First-principles data

rev-vdW-DF2 on r2SCAN+rVV10 geometries gives lone Re adatom on a suspended h-BN sheet, one layer thick, with a tetravacancy of one N and its three neighbours, its 6 edge atoms each saturated with one H (remark: the same calculation in r2SCAN+rVV10 missed its lab check; a lower state that displaces an atom of the sheet isn't counted) an E_sheet + E_free atom − E_sheet+atom at the most stable site of 0.26 eV and an energy of the lowest-energy site referenced to the adatom on the pristine sheet of -0.07 eV.
RPBE on rescaled r2SCAN geometries gives the F-S pair (F off-centre on a vacant Mo site and S on Mo's site) in Mo in Im-3m (108-site supercell) (remark: the same calculation in r2SCAN missed its lab check on indium's pairs in Cu and Ag; may include binding to the vacancy beside F; the two sharing one site, which wasn't tried, may be lower) a binding energy of the lowest-energy configuration found (positive = attractive) of 1.119 eV.
DFT (r2SCAN) predicts that the Cu-O complex (substitutional Cu and off-center substitutional O on two Ir sites) in cubic Ir (iridium) in Fm-3m, cubic (108-site supercell, 1.92 Å apart, on lattice sites 2.72 Å apart, sharing 2 host neighbours, O beside 2 Ir) (remark: this method missed its lab check on indium's pairs in Cu and Ag; may include binding to the vacancy beside O) has an E_bind (> 0 attractive, < 0 repulsive) of 0.229 eV.
RPBE on r2SCAN+rVV10 geometries gives single Nb atom on free-standing monolayer 1H-WSe2 with a V_WSe6 vacancy complex (one W and its six Se neighbours missing) (remark: the same calculation in r2SCAN+rVV10 missed its lab check; includes a lasting relaxation of the sheet; the empty opening is metastable) an E_sheet + E_free atom − E_sheet+atom at the most stable site of 8.03 eV and an energy of the lowest-energy site referenced to the adatom on the pristine sheet of -6.81 eV.
PBEsol on rescaled r2SCAN geometries predicts that the substitutional Mn-Mn pair on Cu sites in cubic Cu (copper) in Fm-3m, cubic (108-site supercell, 4.39 Å apart, on lattice sites 4.37 Å apart, sharing 2 host neighbours, parallel moments) (remark: the same calculation in r2SCAN missed its lab check on indium's pairs in Cu and Ag) has an E_bind (> 0 attractive, < 0 repulsive) of 0.047 eV.
r2SCAN+rVV10 gives Ga single atom on defective free-standing 1H-MoTe2 monolayer with one missing Mo atom (remark: this method missed its lab check) an E_sheet + E_free atom − E_sheet+atom at the most stable site of 4.02 eV, a formation energy at the most stable site, referenced to bulk Ga of -0.99 eV and an energy of the lowest-energy site referenced to the adatom on the pristine sheet of -2.63 eV.
rev-vdW-DF2 on r2SCAN+rVV10 geometries gives one Re atom on free-standing pristine monolayer 1T-PtS2 (remark: the same calculation in r2SCAN+rVV10 missed its lab check; may not be converged; at its deepest site the atom has taken the place of one Pt, which it pushed off) an E_sheet + E_free atom − E_sheet+atom at the most stable site of 5.26 eV.
RPBE on rescaled r2SCAN geometries gives the Cu-Cu pair (Cu on Al's site) in Al in Fm-3m (108-site supercell, 2.89 Å apart, on lattice sites 2.82 Å apart, sharing 4 host neighbours) (remark: the same calculation in r2SCAN missed its lab check on indium's pairs in Cu and Ag; may not be converged with the k-mesh) an E_bind (> 0 attractive, < 0 repulsive) of 0.044 eV.
RPBE on rescaled r2SCAN geometries gives the substitutional Cu-Cu pair on Ru sites in hexagonal Ru (ruthenium) in P63/mmc, hexagonal (96-site supercell, 3.78 Å apart, on lattice sites 3.79 Å apart, sharing 4 host neighbours) (remark: the same calculation in r2SCAN missed its lab check on indium's pairs in Cu and Ag) an E_bind (> 0 attractive, < 0 repulsive) of 0.010 eV.
RPBE on r2SCAN+rVV10 geometries gives single Pb atom on freestanding GaS monolayer with one S vacancy in the top S layer (remark: the same calculation in r2SCAN+rVV10 missed its lab check) an E_sheet + E_free atom − E_sheet+atom at the most stable site of 1.52 eV, an E_TS (through-sheet penetration, free atom = 0) of 1.17 eV, an energy of the lowest-energy site referenced to the adatom on the pristine sheet of -1.19 eV and an energy difference between the penetration transition state and an adatom on the pristine sheet, positive if the transition state is higher of 1.49 eV.
r2SCAN+rVV10 gives one Sr atom on free-standing monolayer 1T-PtS2 with one S vacancy in the upper face (remark: this method missed its lab check) an E_sheet + E_free atom − E_sheet+atom at the most stable site of 4.64 eV, an E_TS (through-sheet penetration, free atom = 0) of -1.55 eV, a formation energy at the most stable site, referenced to bulk Sr of -2.66 eV, a transition-state energy for passing through the sheet, relative to bulk Sr of 0.43 eV, an energy of the lowest-energy site referenced to the adatom on the pristine sheet of -1.60 eV and an energy difference between the penetration transition state and an adatom on the pristine sheet, positive if the transition state is higher of 1.49 eV.
rev-vdW-DF2 on r2SCAN+rVV10 geometries gives one Cs atom on free-standing monolayer 1H-WS2 with a vacancy of one W and all its six S neighbours (remark: the same calculation in r2SCAN+rVV10 missed its lab check; the empty opening is metastable) an E_sheet + E_free atom − E_sheet+atom at the most stable site of 3.57 eV, an E_TS (through-sheet penetration, free atom = 0) of -1.90 eV, an energy of the lowest-energy site referenced to the adatom on the pristine sheet of -2.19 eV and an energy difference between the penetration transition state and an adatom on the pristine sheet, positive if the transition state is higher of -0.52 eV.
PBEsol on rescaled r2SCAN geometries predicts that the pair of substitutional As on the Si site and off-centre substitutional O on the Ni site in orthorhombic NiSi (nickel monosilicide) in Pnma, orthorhombic (MnP type structure, 96-site supercell, 4.59 Å apart, on lattice sites 3.48 Å apart, sharing no host neighbours, O beside 3 Si) (remark: not checked against measurements; may include binding to the vacancy beside O) has an E_bind (> 0 attractive, < 0 repulsive) of -0.026 eV.
rev-vdW-DF2 on r2SCAN+rVV10 geometries gives one F atom on a suspended h-BN monolayer with a V_B whose 3 rim atoms are O-substituted (remark: barely checked against measurements) an atomic binding energy at the strongest binding site (free-atom reference, exothermic positive) of 2.16 eV, an adsorption energy vs ½ F2 at the lowest-energy site of -0.98 eV and an energy of the deepest site relative to adsorption on the pristine sheet of -0.08 eV.
rev-vdW-DF2 on r2SCAN+rVV10 geometries predicts that Al on free-standing pristine 1L 1H-WSe2 under +4% biaxial strain (tensile) (remark: the same calculation in r2SCAN+rVV10 missed its lab check; at its deepest site the atom has taken the place of one W, which it pushed off) has an E_sheet + E_free atom − E_sheet+atom at the most stable site of 1.14 eV.
rev-vdW-DF2 on r2SCAN+rVV10 geometries gives one H atom on free-standing monolayer 1H-WSe2 with two Se vacancies, one in each face and as close as they can be (remark: barely checked against measurements) an atomic binding energy at the strongest binding site (free-atom reference, exothermic positive) of 2.51 eV and an adsorption energy vs ½ H2 at the lowest-energy site of -0.09 eV.
rev-vdW-DF2 on r2SCAN+rVV10 geometries predicts that one F atom on a free-standing trigonal-prismatic (1H) MoS2 monolayer with one missing S in each face at the closest possible spacing (remark: barely checked against measurements) has an atomic binding energy at the strongest binding site (free-atom reference, exothermic positive) of 4.67 eV, an adsorption energy vs ½ F2 at the lowest-energy site of -3.49 eV and an energy of the deepest site relative to adsorption on the pristine sheet of -2.94 eV.
rev-vdW-DF2 on r2SCAN+rVV10 geometries predicts that Ta adatom on freestanding pristine h-BN monolayer, biaxially stretched by 6% (remark: the same calculation in r2SCAN+rVV10 missed its lab check) has an E_sheet + E_free atom − E_sheet+atom at the most stable site of 1.21 eV and an E_TS (through-sheet penetration, free atom = 0) of 0.69 eV.
DFT (r2SCAN) gives the Cl-O complex (substitutional Cl and off-center substitutional O on two Ni sites) in cubic NiAl (nickel monoaluminide) in Pm-3m, cubic (CsCl type structure, 108-site supercell, 5.27 Å apart, on lattice sites 4.96 Å apart, sharing no host neighbours, O beside 4 Al and 1 Ni) (remark: not checked against measurements; may include binding to the vacancy beside O; the interaction reaches far, so further shells and periodic images may matter) an E_bind (> 0 attractive, < 0 repulsive) of 0.125 eV.
RPBE on r2SCAN+rVV10 geometries gives one Bi atom on free-standing pristine monolayer 1T-SnS2 (remark: the same calculation in r2SCAN+rVV10 missed its lab check; may not be converged; a lower state that displaces an atom of the sheet isn't counted) an E_sheet + E_free atom − E_sheet+atom at the most stable site of 0.44 eV.
r2SCAN+rVV10 predicts that one Nb atom on free-standing graphene with a divacancy rebuilt as three pentagons and three heptagons (remark: this method missed its lab check) has an E_sheet + E_free atom − E_sheet+atom at the most stable site of 3.31 eV, an E_TS (through-sheet penetration, free atom = 0) of -0.10 eV, a formation energy at the most stable site, referenced to bulk Nb of 3.45 eV, a transition-state energy for passing through the sheet, relative to bulk Nb of 6.66 eV, an energy of the lowest-energy site referenced to the adatom on the pristine sheet of -2.07 eV and an energy difference between the penetration transition state and an adatom on the pristine sheet, positive if the transition state is higher of 1.14 eV.
PBEsol on rescaled r2SCAN geometries predicts that the Cu-O pair (Cu on Co's site and interstitial O) in Co in Fm-3m (108-site supercell, 2.00 Å apart, sharing 4 host neighbours, O beside 5 Co) (remark: not checked against measurements) has an E_bind (> 0 attractive, < 0 repulsive) of -0.158 eV.
rev-vdW-DF2 on r2SCAN+rVV10 geometries gives single Cd atom on freestanding 1T-TiS2 monolayer with two S vacancies at nearest sites on opposite faces (remark: the same calculation in r2SCAN+rVV10 missed its lab check; the empty opening is metastable) an E_sheet + E_free atom − E_sheet+atom at the most stable site of 0.85 eV, an E_TS (through-sheet penetration, free atom = 0) of 0.82 eV, an energy of the lowest-energy site referenced to the adatom on the pristine sheet of -0.54 eV and an energy difference between the penetration transition state and an adatom on the pristine sheet, positive if the transition state is higher of 1.13 eV.
RPBE on rescaled r2SCAN geometries predicts that interstitial N paired with Ti substituting for Rh in cubic Rh (rhodium) in Fm-3m, cubic (108-site supercell, 3.38 Å apart, sharing 3 host neighbours, N beside 6 Rh) (remark: not checked against measurements; the interaction reaches far, so further shells and periodic images may matter) has an E_bind (> 0 attractive, < 0 repulsive) of 0.094 eV.
RPBE on r2SCAN+rVV10 geometries gives one Ca atom on suspended single-layer 1H-MoTe2 with one O substituting for Te on the upper side (remark: the same calculation in r2SCAN+rVV10 missed its lab check) an E_sheet + E_free atom − E_sheet+atom at the most stable site of 1.73 eV, an E_TS (through-sheet penetration, free atom = 0) of 1.59 eV, an energy of the lowest-energy site referenced to the adatom on the pristine sheet of -1.27 eV and an energy difference between the penetration transition state and an adatom on the pristine sheet, positive if the transition state is higher of 2.05 eV.
HSE06+rVV10 on r2SCAN+rVV10 geometries gives single Hf atom on free-standing monolayer 1H-WSe2 with a V_WSe6 vacancy complex (one W and its six Se neighbours missing) (remark: the same calculation in r2SCAN+rVV10 missed its lab check; includes a lasting relaxation of the sheet; the empty opening is metastable) an E_sheet + E_free atom − E_sheet+atom at the most stable site of 8.80 eV and an energy of the lowest-energy site referenced to the adatom on the pristine sheet of -7.15 eV.
RPBE on r2SCAN+rVV10 geometries gives one Sr atom on suspended single-layer 1H-MoSe2 with one O substituting for Se on the upper side (remark: the same calculation in r2SCAN+rVV10 missed its lab check) an E_sheet + E_free atom − E_sheet+atom at the most stable site of 1.18 eV, an E_TS (through-sheet penetration, free atom = 0) of 4.14 eV, an energy of the lowest-energy site referenced to the adatom on the pristine sheet of -0.77 eV and an energy difference between the penetration transition state and an adatom on the pristine sheet, positive if the transition state is higher of 4.55 eV.